First-principles data

| crystal | system | method | remark | zero-point correction to the reaction energy (from the separated reactants to the separated products) [eV] |
|---|---|---|---|---|
| hydroxylated wurtzite ZnO(0001), with 5.6 bridging OH per nm² | reaction OH* + MeOH → OMe* + H2O (surface group's replacement), 1.08 nm² cell | r2SCAN+rVV10 | the polar slab has an unscreened field; the product isn't quite the equation's | -0.08 |